When SnCdAg₂S₂Se₂ [P1] is calculated with HSE, the calculated E_gap is 1.09 eV. We ran MACE-MPA-0 (machine-learned potential) on RhRuHf₂ [P4/mmm] (remark: without LO-TO splitting) and found that its highest Γ-point phonon frequency is 166 1/cm. When neutral Hᵢ in Al₄TaTi₃ [C2/m] (supercell size: 32 atoms, reference: pure elements) is calculated with optB88-vdW (remark: doubtful: it includes the strain energy of another functional's geometry), the formation enthalpy is 0.07 eV. When CsKAl2Te4 [C2] is calculated with r²SCAN, the calculated E_gap is 2.30 eV. We ran LDA+SOC on Cu₄Lu₃YC₄ [I4̄2m] (remark: doubtful: it includes the strain energy of another functional's geometry) and found that its formation enthalpy is -0.19 eV/atom. When Sc₃Te₄ [Pbam] is calculated with HSE, the density of states N(E) averaged over approximately EF ± 0.4 eV is 0.276 states/eV per atom. When a Hf₆NO(101̄0) slab [R3̄] (slab thickness = 8.0 Å) is calculated with GGA-PBEsol, the work function φ is 3.29 eV. We ran BEEF-vdW on a (101̄0)-oriented film of Al₃Ga₂IrSc₃ (thickness: approx. 12 Å, indexing: ordered cell, substitution: Si for outermost Ga) and found that its work function φ is 3.59 eV. When GaAl₃AsP₂Bi [Cm] is calculated with r²SCAN, the average volume per atom is 23.6 Å^3/atom. When neutral Ti_Zr (site 1 of 2) in RuTiZr₂N₄ [P2₁/m] (supercell size: 32 atoms, reference: pure elements) is calculated with HSE (remark: doubtful: it includes the strain energy of another functional's geometry), the formation enthalpy is 0.19 eV. We ran HSE on a neutral Cr vacancy in CrNi2 [I4/mmm] (27-atom cell, Ni-rich) (remark: doubtful: it includes the strain energy of another functional's geometry) and found that its formation enthalpy is 2.42 eV. We ran GGA-PBEsol on an AlNi₆Ti₅(001) slab [Immm] (slab thickness = 6.0 Å) and found that its specific surface energy is 2.06 J/m^2. We ran PET-OMat-S (machine-learned potential) on neutral V_Sc in SnZn₂Sc₂ [P4/mbm] (supercell size: 30 atoms, reference: pure elements) and found that its formation enthalpy is 2.41 eV. We ran DD-r²SCANH on neutral Sb_Sr in SrSbO₂Cl [Cmcm] (cell size N_atoms = 30) and found that its calculated energy gap between occupied and unoccupied states is 2.401 eV, its M_tot per cell is 1 μ_B and its maximum site-projected spin moment is 0.499 μ_B. We ran rVV10 on a neutral Al-on-Pt antisite (5-fold site) in LaPt2AlSi [P4/nmm] (40-atom cell) and found that its density of states N(E) averaged over approximately EF ± 0.4 eV is 0.621 states/eV per atom. We ran SCAN on Ga₄AlNP₄ [Cm] (remark: doubtful: it includes the strain energy of another functional's geometry) and found that its formation energy referenced to the Imm2 phases of Ga₅NP₄ and Al₅NP₄ is -12.66 meV/atom.